Computed values

PET-OMat-S (machine-learned potential) predicts that ScGaAl2N4 [P4mm] (ε_[100] = -1%, uniaxial) has an elastic strain energy of 1.256 meV/atom and a uniaxial normal stress (compression negative) of -4.137 GPa.